Calculated properties

We ran HSE06 ΔSCF on an O atom (bonded to 1 In at 2.05 Å and 2 Hf at 2.06 to 2.16 Å; 0.3 Å into the amorphous In3GaZn2O8 from the interface) in a stack of HfO<sub>2</sub> on In<sub>3</sub>GaZn<sub>2</sub>O<sub>8</sub> (both amorphous) (remark: atoms' shifts narrowly missed their lab check; one small model of the interface) and found that its E<sub>B</sub> − ⟨E<sub>B</sub>⟩ for O 1s (average taken inside the amorphous In<sub>3</sub>GaZn<sub>2</sub>O<sub>8</sub>) is -0.54 eV.

When cubic Laves phase ScIr<sub>2</sub> (relaxed using the r2SCAN functional) is calculated with HSE06 (remark: the lattice has imaginary phonons at 295 K in one or more functionals), the ρλ at constant λ is 19.8 ×10⁻¹⁶ Ω m².

When an adlayer of atomic F on N-terminated ε-TaN(10-11) (1.12 nm² cell) is calculated with r2SCAN+rVV10//rev-vdW-DF2 (remark: not checked against measurements), the E<sub>f</sub> per adsorbate at 0.9 nm⁻² (average, referenced to F<sub>2</sub>(g)) is -5.37 eV, the E<sub>f</sub> per adsorbate at 3.6 nm⁻² (average, referenced to F<sub>2</sub>(g)) is -5.36 eV, the E<sub>f</sub> per adsorbate at 7.1 nm⁻² (average, referenced to F<sub>2</sub>(g)) is -5.05 eV, the E<sub>f</sub> per adsorbate at 10.7 nm⁻² (average, referenced to F<sub>2</sub>(g)) is -4.79 eV and the E<sub>f</sub> per adsorbate at 12.5 nm⁻² (average, referenced to F<sub>2</sub>(g)) is -4.55 eV.

We ran ωB97M-V//r2SCAN+rVV10 on the reaction O-H* + Ru(cymene)(chd) → O-Ru(cymene)(chd·H)* (Ru(cymene)(chd) = (1,3-cyclohexadiene)(p-cymene)ruthenium) at a full inhibitor layer of bis(dimethylamino)dimethylsilane (bound by SiMe2(NMe2)2 + H* → SiC4H12N* + C2H7N; 0.7 per nm²) on methylated amorphous SiO2 (a model of SiOCH), with 2.8 Si-CH3 and 1.4 OH per nm² (1.45 nm² cell) (remark: not checked against measurements; one patch of a glass that a learned potential made; the slab may have a lower form) and found that its E(adsorbed products) − E(separated reactants) is -0.63 eV.

When Mo(cyclo[C(CHCH<sub>3</sub>)CHCHCHCHCH]) adsorbed on Mo(111) is calculated with r2SCAN+rVV10//rev-vdW-DF2 (remark: the same calculation in rev-vdW-DF2 missed its lab check), the formation energy E<sub>f</sub> with respect to solid molybdenum and gaseous CH<sub>4</sub> and H<sub>2</sub> is 6.28 eV.

We ran r2SCAN+rVV10 on the initially bare amorphous InGaZnO<sub>4</sub> surface at hydrogen coverage of 6.9 atoms nm⁻² (1.16 nm² slab cell) (remark: a rebuilt layer, which a real surface needn't reach; from a provisional projection; one patch of a glass that a learned potential made) and found that its mean ICOHP per H-O bond, added H with 1 O neighbors is -9.29 eV and its ICOBI bond index of the H–O bonds, averaged over added H with O coordination number 1 is 0.74.

We ran ωB97M-V/SMD//B3LYP-D4 on the fifth transition state in the aqueous cleavage of the Si-O bond of SiF3-OSiH3 (a cluster model of SiO2) by water (helped by F⁻) (3 further explicit waters, etchant at 1 mol/L, associative path; at this point: 3 H transfers) and found that its Si-O WBO (bond to leaving group) is 0.44, its partial charge on the central Si from IAO population analysis is 2.01 e and its intrinsic atomic orbital (IAO) charge of the departing oxygen is -0.91 e.

We ran r2SCAN+rVV10 on a free-standing (111) film of 5 cation layers cut from cubic (Fm-3m) ZrO2 (at -1.5% biaxial strain, bare, held to its symmetry) (remark: not checked against measurements; keeps its phase only while its symmetry is held) and found that its γ<sub>surf</sub> (mean of both faces, relative to the equally strained crystal) is 1.14 J/m2, its energy with respect to strain-free monoclinic bulk (P21/c) is 461.6 meV per cation, its energy relative to the most stable structure found for this film is 24 meV per cation and its abs. face-to-face vacuum-level offset is 0.00 eV.

When C<sub>2</sub>H<sub>6</sub>/a-Si<sub>3</sub>N<sub>4</sub> (4.3 NH<sub>2</sub> nm⁻², 4.3 NH nm⁻²) (intact molecule, surface coverage 0.86 nm^-2) is calculated with ωB97M-V//r2SCAN+rVV10 (remark: not checked against measurements; one small patch, and a learned potential made the glass; the surface is metastable, as it has a lower form), the adsorption energy (negative if bound) is -0.34 eV.

When an In atom (neighbours O at 2.04, 2.04, 2.06 and 2.20 Å; nearest metal Ga at 3.20 Å; 2.06 Å from the defect) at an O vacancy (charge +1; the missing O was bonded to 3 In and 1 Ga; nearest metals Ga at 1.9 Å, In at 2.1 Å, In at 2.4 Å, In at 2.5 Å and In at 3.7 Å) in amorphous oxide of In and Ga in the atomic ratio 3:1 is calculated with LAK on r2SCAN geometries (remark: not checked against measurements; a learned potential made the glass; the isotropic part lacks core polarization; this form is never the stable one in HSE06), the ¹¹⁵In Fermi contact hyperfine coupling is 354 MHz, the smallest-magnitude principal value of the ¹¹⁵In hyperfine tensor is 321 MHz, the principal ¹¹⁵In hyperfine coupling constant of intermediate magnitude is 323 MHz and the largest-magnitude principal value of the ¹¹⁵In hyperfine tensor is 417 MHz.

When magnesium incorporated on the carbon sublattice in 4H-SiC (space group P6<sub>3</sub>mc) (at the 2a Wyckoff position with 4 Si nearest neighbours, average distance 1.89 Å) is calculated with DD-RSH-CAM, the (4+/3+) thermodynamic transition level above the valence band edge is 0.88 eV, the (4+/3+) thermodynamic transition level below the conduction band edge is 2.45 eV, the (3+/2+) thermodynamic transition level above the valence band edge is 1.37 eV, the (3+/2+) thermodynamic transition level below the conduction band edge is 1.96 eV, the (2+/0) thermodynamic transition level above the valence band edge is 1.96 eV and the (2+/0) thermodynamic transition level below the conduction band edge is 1.38 eV.

We ran ωB97M(2)//PBE0-D3(BJ) on the gas-phase reaction InH2(SH) → InH + H2S (remark: not checked against measurements) and found that its enthalpy change of the reaction at 298 K is 96.9 kJ mol⁻¹.

When an O vacancy capturing one H in amorphous In-Zn-O (In:Zn = 1:2) (mean over sites, Fermi level at the conduction band minimum, against ½O<sub>2</sub> and ½H<sub>2</sub>) is calculated with HISS (remark: a learned potential made the glass; not checked against measurements), the defect formation energy, q = +1 is 3.14 eV.

We ran r2SCAN+rVV10//rev-vdW-DF2 on a CH<sub>3</sub>F adsorbate on γ-phase TiAl(110) with Al termination (remark: the same calculation in rev-vdW-DF2 missed its lab check on binding energies; the slab's lower magnetic state isn't used) and found that its harmonic free energy of adsorption at 10 Pa and 200 °C is 0.70 eV, its harmonic free energy of adsorption at 10 Pa and 300 °C is 0.90 eV and its harmonic free energy of adsorption at 10 Pa and 400 °C is 1.09 eV.

We ran r2SCAN on r2SCAN+rVV10 geometries on an S atom (bonded to 2 C, and to Ru of the surface) of intact adsorbed thiophene on Ru(0001)-(2×2) with 0.25 ML of O in hcp sites (θ = 0.99 nm⁻²) (remark: partly dissociated, with a bond stretched by over 18%; a bond of the surface opens) and found that its atoms-in-molecules (AIM) charge on S in the ground state is -0.06 e, its Bader atomic charge q(S) in the core-hole final state, hole charge counted is -0.15 e and its core-hole-induced increase in the adsorbate's Bader electron count (overestimates CT) is 0.81.

When a free-standing (100) film of 4 cation layers cut from body-centred tetragonal (P42/mnm) AlN (indexed on a 5.3 × 5.3 × 3.1 Å cell, bare) is calculated with one-shot HSE06 on r2SCAN+rVV10 orbitals and geometries (remark: not checked against measurements), the γ<sub>surf</sub> (mean of both faces) is 1.66 J/m2, the excess energy over wurtzite bulk (P63mc) is 489.9 meV per cation and the energy of the crystal that it was cut from relative to the bulk wurtzite (P63mc) phase is 66.6 meV per cation.